{"formula": "MgZn4SeTe4", "sg": "Imm2, #44", "xc": "PBEsol", "ΔE_f [eV per atom]": -0.51}
{"formula": "intermetallic Hf2MoRu", "sg": "P4/mmm, #123", "xc": "PBEsol", "remark": "without LO-TO splitting", "highest optical phonon frequency at Γ [1/cm]": 215}
{"formula": "A15 vanadium-gallium", "sg": "Pm-3n, #223", "xc": "MACE-MPA-0 (machine-learned potential)", "lowest optical-branch frequency at the BZ center (negative for an imaginary mode) [1/cm]": -69.07}
{"formula": "intermetallic Y2ScPt6Pd3", "sg": "C2/m, #12", "xc": "HSE06", "average volume per atom [Å³/atom]": 16.7}
{"formula": "V2Al", "sg": "Cmcm", "case": "+3% biaxial strain in the (010) plane, other dimensions held", "xc": "vdW-DF-cx", "density of states N(E) averaged over approximately E_F ± 0.2 eV [states/eV per atom]": 0.969}
{"formula": "YNi4Al", "sg": "Cmmm", "xc": "PET-OMat-S (machine-learned potential)", "remark": "without LO-TO splitting", "highest optical phonon frequency at Γ [1/cm]": 394}
{"formula": "KLaBaF6 (potassium lanthanum barium fluoride)", "sg": "P3, #143", "xc": "LDA", "average electron effective mass [m0]": 1.69}
{"formula": "Cd5STe4", "sg": "I-4", "xc": "PBEsol", "remark": "doubtful", "average high-frequency dielectric constant": 8.690, "static refractive index n(0) averaged over directions": 2.948}
{"formula": "CdPbF6 (cadmium lead fluoride)", "sg": "R-3, #148", "xc": "r²SCAN", "average volume per atom [Å³/atom]": 15.6}
{"formula": "Zr5NbN6 (zirconium niobium nitride)", "sg": "P-6m2, #187", "xc": "r²SCAN", "ΔE_f [eV per atom]": -1.78}
{"formula": "Mo3Al2GaSb3", "sg": "Fmm2", "xc": "MACE-MPA-0 (machine-learned potential)", "Hill-averaged shear modulus G_H [GPa]": 90.64, "Young's modulus (Voigt–Reuss–Hill average) [GPa]": 227.7, "highest phonon frequency at q = 0 for the cell used in the calculation [1/cm]": 287.1, "formation energy referenced to the I4mm phases of MoAlSb and MoGaSb [meV per atom]": -1.793, "Hill-averaged Poisson ratio": 0.256, "aggregate compressional wave velocity V_P [km/s]": 5.771}
{"formula": "intermetallic VPd2Zn", "sg": "Fmmm, #69", "xc": "PBEsol", "aggregate compressional wave velocity V_P [km/s]": 5.262, "transverse elastic wave velocity in the polycrystal [km/s]": 2.673, "θ_D^el [K]": 371.1}
{"formula": "CaV2O6 (calcium metavanadate)", "sg": "C2/m, #12", "xc": "WC", "remark": "doubtful: it includes the strain energy of another functional's geometry", "ΔE_f [eV per atom]": -2.60, "experiment": "formation enthalpy = -2329.3 kJ/mol (single crystal, 298 K)"}
{"formula": "Zn7SeTe6", "sg": "R3m, #160", "xc": "r²SCAN", "remark": "without LO-TO splitting", "highest optical phonon frequency at Γ [1/cm]": 222}
{"formula": "HfSSe", "sg": "P-3m1, #164", "xc": "rVV10", "theoretical minimum direct energy gap [eV]": 1.524}
{"formula": "SbSO", "sg": "I4/mmm, #139", "case": "[110] axis strained uniaxially by -2%", "xc": "HSE06", "average volume per atom [Å³/atom]": 17.1}
{"formula": "HfZr4S10 (hafnium zirconium sulfide)", "sg": "C2/m, #12", "xc": "HSE06", "theoretical bandgap [eV]": 1.69}
{"formula": "GeO2", "sg": "Pna21", "case": "+1% uniaxial strain along [100]", "xc": "PBEsol", "strain energy per atom [meV per atom]": 0.184, "σ (uniaxial, tension positive) [GPa]": 0.383}
{"formula": "Sn7C (tin carbide)", "sg": "P-43m, #215", "xc": "PBEsol", "density of states N(E) averaged over approximately E_F ± 0.4 eV [states/eV per atom]": 0.381, "ΔE_mix vs. Fd-3m C and Fd-3m Sn [meV per atom]": 397.1}
{"formula": "Sr2MgN6C6O6", "sg": "R-3, #148", "xc": "PBEsol", "highest phonon frequency at q = 0 for the cell used in the calculation [1/cm]": 1555}
{"formula": "La2Al2O2Se3S", "sg": "Pmc21, #26", "xc": "SevenNet-0 (machine-learned potential)", "remark": "without LO-TO splitting", "highest optical phonon frequency at Γ [1/cm]": 724}
{"formula": "intermetallic CuSn2", "sg": "Fm-3m, #225", "xc": "SevenNet-0 (machine-learned potential)", "average volume per atom [Å³/atom]": 23.2}
{"formula": "Cs6OTe2", "sg": "Fm-3m, #225", "xc": "DD-RSH-CAM", "theoretical bandgap [eV]": 2.93}
{"formula": "α-vanadium pentoxide", "case": "-1.5% (100) biaxial strain", "xc": "PBEsol", "lowest optical-branch frequency at the BZ center (negative for an imaginary mode) [1/cm]": 58.89, "average high-frequency dielectric constant": 5.594, "static refractive index n(0) averaged over directions": 2.365, "experiment": "unstrained V2O5 (Pmmn): electronic permittivity = 4, refractive index = 2.42"}